DFT results

Within RPBE//rev-vdW-DF2, CH3NH2* → CH2NH2* + H* on D0₂₃-ZrAl3(110), Al-terminated is found to have a transition-state energy relative to the adsorbed reactant of 1.65 eV and a saddle-point energy with respect to the gaseous reactant of 0.98 eV.

Zn_Si defect near the interface between amorphous SiO2 and the amorphous InGaZnO4 beneath it (site in the amorphous SiO2 film, 0.5 Å off interface 2, CN = 4 (O)) was studied in HSE06 hybrid DFT (remark: one site in one model), where its net magnetic moment (spin only) in charge state -2 equals 0.00 μ_B, its shortest bond length of the Zn atom, to O, charge state -2 equals 1.869 angstrom and its IAO atomic charge of Zn for the defect in charge state -2 equals 1.52 e.

Within ωB97M-V/SMD//B3LYP-D4, the breaking of the Ti-O bond in a cluster model of TiO2, Ti(OH)3-OTi(OH)3, on reaction with HF2⁻ in the aqueous phase (extra explicit waters: 6, etchant: 1 M, path: new group binds to the metal first) (remark: this method missed its lab check; includes the metal's uptake of water; the metal may hold too few waters; forms with a further bridge, which can be much lower, were left out) is found to have a ΔG(separated reactants → product complex) at 25 °C of -26.4 kJ mol⁻¹.

Bi on Hf's site in HfSiO4 [I41/amd] (net spin 0 μB at charge +1 and 1 μB at charge 0) was studied in HISS (remark: this method missed its lab check), where its donor level (+/0) above Ev equals 2.45 eV and its donor level (+/0) below Ec equals 5.76 eV.

the gas-phase ligand exchange Hf(N(CH3)2)3Cp + AlCl3 → Hf(N(CH3)2)3Cl + AlCpCl2 was studied in ωB97X-D3(BJ), where its ΔS of reaction at 1 bar and 298 K equals 28.0 J/(mol K) and its change in zero-point energy on reaction equals -0.4 kJ mol⁻¹.

Within LC-ωPBE-D3(BJ)/SMD//B3LYP-D4 with no outer waters and a literature proton hydration energy, the dissociation of aqueous [Ba(C2O4)(H2O)8] into [Ba(C2O4)(OH)(H2O)6]⁻, H⁺ and H2O (ligand, in any protonation state: oxalate) (remark: the same calculation in ωB97M-V/SMD missed its lab check; the method's mean absolute error on like measurements is 4.1 log units) is found to have a negative base-10 logarithm of the acid dissociation constant at 25 °C of 18.2.

An O atom (bonded to 4 In; 2.65 Å from the defect) at an O vacancy with one H 3.5 Å away (charge -1; as H on metal; the missing O was bonded to 2 In and 1 Ga; the metals nearest to the vacant site are In at 1.7 Å, In at 1.8 Å, In at 2.1 Å, In at 3.0 Å and In at 3.6 Å) in amorphous In-Ga-Zn-O (In:Ga:Zn = 4:1:1) was studied in LAK on r²SCAN geometries (remark: such values missed their lab check; a learned potential made the glass; it may ionize in a larger cell; metals trap two of the electrons, and in HSE06 such forms are almost never as stable as charge +1), where its ¹⁷O quadrupole coupling constant (C_Q) equals 1.79 MHz.

AlN (space group P63mc) doped with 3.0×10²¹ cm⁻³ Ge (6.25% of the Al sublattice) (periodically repeated neutral dopants, lattice constants fixed at the undoped r2SCAN values, no SOC) was studied in HSE06 on r²SCAN geometries (remark: not checked against measurements; its carriers are neither clearly free nor bound), where its calculated average majority-spin in-gap impurity band energy relative to the VBM equals 4.89 eV, its calculated lower edge of the majority-spin in-gap impurity band relative to the VBM equals 3.80 eV, its calculated top of the spin-up (majority) in-gap impurity band, referenced to the valence band top equals 5.50 eV, its electron occupancy of the in-gap impurity band in the majority-spin channel equals 89 %, its Ge contribution to the majority-spin impurity band in the band gap equals 37 % and its projection of the spin-up (majority) in-gap impurity band onto the atoms adjacent to Ge equals 49 %.

An N atom (in C10H24N3W; bonded to C and W; accepting an H bond from O; one of 2 alike) of the adsorbed product of the step O-H* + W(NtBu)2(NMe2)2 → O-W(NtBu)2(NMe2)* + HNMe2 on hydroxylated α-Al2O3(0001) (15.3 bridging OH/nm²) (adsorbate coverage of 0.73 per nm²) was studied in r²SCAN ΔSCF on r²SCAN+rVV10 geometries (remark: not checked against measurements; the product may have lower forms), where its core-level N 1s binding-energy shift (relative to N bonded to C and W in gaseous W(NtBu)2(NMe2)2) equals -1.60 eV, its initial-state part of the N 1s shift (relative to N bonded to C and W in gaseous W(NtBu)2(NMe2)2) equals -0.88 eV and its final-state (screening) part of the N 1s shift (relative to N bonded to C and W in gaseous W(NtBu)2(NMe2)2) equals -0.72 eV.

A surface Au atom (bonded to 9 Au, and to Al of the adsorbate; 0.1 Å above the adsorbate-free surface's top heavy atom; one of 2 alike) beside the adsorbed product of the step AlMe3 → AlMe2* + Me* on pristine Au(111) (adsorbate coverage of 0.86 per nm²) was studied in r²SCAN+rVV10 (remark: the real surface's full reconstruction is left out; the product may have lower forms), where its min. Au-Au bond distance equals 2.89 angstrom, its maximum bond distance r_max(Au–Au) equals 2.99 angstrom and its Au(surface)-Al(adsorbate) bond distance equals 2.60 angstrom.

Within one-shot HSE06 on r²SCAN+rVV10 orbitals and geometries, an unsupported (-111) nanosheet comprising 6 cationic layers of m-HfO2 (P21/c) (1 substitutional Ca (Hf site, second cation layer) and 1 V_O per 44 Å² supercell, clean slab) (remark: not checked against measurements; includes a move of the O vacancy to the surface; the k-mesh can miss a band edge) is found to have a dopant-side electron affinity of 1.69 eV.

a bilayer of H-MoSTe (Te-Mo-S from the bottom) on H-MoSTe (S-Mo-Te from the bottom) sliding from AbA BaB to AbA CbC stacking (atomic planes listed from the bottom, A/B/C for anions and a/b/c for cations) was studied in DFT-LDA (remark: not checked against measurements), where its a (fixed at the monolayer value) equals 3.292 angstrom, its activation energy for sliding away from AbA BaB stacking equals 64.81 meV per unit cell, its energy barrier per unit area for sliding out of AbA BaB stacking equals 6.906 meV Å⁻², its energy barrier Eb for sliding away from the AbA CbC registry equals 0.09 meV per unit cell and its peak shear stress τ_peak for interlayer slip from AbA BaB stacking equals 1227 MPa.